DFT results

Within RPBE, Os(0001) (T = 25 °C, p = 100 Pa) (remark: counted from water less hydrogen) is found to have an energy of adsorbed oxygen of -0.02 eV.

Within the study of a defect (r²SCAN, against HSE06's band edges), the H(i) defect in ZrLa2Se5 in Pnma is found to have a mid-gap defect formation energy in the most favourable chemical-potential limit of 1.78 eV and a formation energy of H_i⁺ at the VBM of 1.09 eV.

Within PBEsol with the dimer method, In knocked out of InAs at −2.5% strain is found to have an activation energy for return of 0.542 eV.

Within r²SCAN+U, CrVO5 in C2 is found to have a ΔEf of -1.99 eV atom⁻¹.

Within r2SCAN meta-GGA, cesium nitrite in P3121 is found to have a self-trapped hole (STH) binding energy of 1.48 eV and a hole polaron level above the VBM of 3.15 eV.

Within the DFT code (rVV10), LAU-type SiO2 at 290 K and 3 bar (Xe alone) is found to have an isosteric heat of adsorption (Qst) of 39.6 kJ/mol, an intracrystalline diffusion barrier of 10.4 RT and a log10 of the Henry's law constant in mmol/(g bar) of 3.34.

Within HSE06, with the vacuum from r²SCAN+rVV10, InYF6(100) in Pmn21 is found to have a HSE06 ionisation potential (IP) of 11.04 eV and an electron affinity (EA) from the HSE06 hybrid functional of 3.91 eV.

InPb2I5 in I4/mcm was studied in r²SCAN+rVV10, where its mass density equals 6.53 g/cm³, its energy above the convex hull of competing phases equals 16 meV/atom and its energy of cohesion equals 2.68 eV atom⁻¹.

Ce2PON(11-20) in P3m1 was studied in r2SCAN meta-GGA, where its γ_surf equals 1.19 J m-2.

Ni4La3I in P-6m2 was studied in r²SCAN+rVV10, where its ΔEf equals -0.57 eV atom⁻¹.

Within r²SCAN+rVV10, the (001) surface of ThPSe in P4/nmm is found to have a γ_surf of 0.53 J m-2.

Within r²SCAN+rVV10, defect chalcopyrite In2HgTe4 in I-4 is found to have a calculated energy band gap of 0.96 eV. As measured, In2HgTe4 (I-4) has a band gap of 0.86 eV (defect chalcopyrite, 298 K, structure assignment uncertain).

Within r²SCAN+rVV10, Ac2C2Te in C2/m is found to have a mass density of 7.77 g/cm³, an energy above the convex hull of competing phases of -70 meV/atom, an energy of cohesion of 6.06 eV atom⁻¹ and a density of states at the Fermi level of 0.35 per eV per atom.

The (331) surface of CaPtBi in F-43m was studied in r²SCAN+rVV10, where its γ_surf equals 0.94 J m-2.

B11 AuTi(111) in P4/nmm was studied in r2SCAN meta-GGA, where its work function equals 4.08 eV.

TaSnSe2 in P-6m2 was studied in r2SCAN meta-GGA, where its mass density equals 8.04 g/cm³, its energy above the convex hull of competing phases equals 22 meV/atom, its energy of cohesion equals 4.75 eV atom⁻¹ and its density of states at the Fermi level equals 0.31 per eV per atom.

Within PBEsol, Ru: the Ru(0001) surface with 2 Cl and 1 Cu added, and 1 Ru removed, structure bf00c2 is found to have an energy relative to the starting structure of -0.24 eV.

The (11-20) surface of ZnSc2Ga2O7 in R3m was studied in r2SCAN meta-GGA, where its IP equals 5.94 eV.

Within r²SCAN+rVV10, YBi2O4Br in P4/mmm is found to have a mass density of 7.90 g/cm³, an energy above the convex hull of competing phases of -83 meV/atom and an energy of cohesion of 5.02 eV atom⁻¹.

Within r2SCAN meta-GGA, Al9Co4Ca2Si5(0001) in P-3m1 (spin-paired calculation) is found to have a γ_surf of 1.13 J m-2.

The (100) surface of Sc2Ru in I4/mcm was studied in DFT (PBE), where its work function equals 2.49 eV.

YOCl in R-3m was studied in G₀W₀@r²SCAN, where its bandgap calculated with G0W0 equals 6.74 eV.

Within r²SCAN+rVV10, NiLiN in P-6m2 is found to have a ΔEf of -0.08 eV atom⁻¹.

aluminum oxybromide in Pmmn was studied in r²SCAN+D4, where its ΔEf equals -2.37 eV atom⁻¹.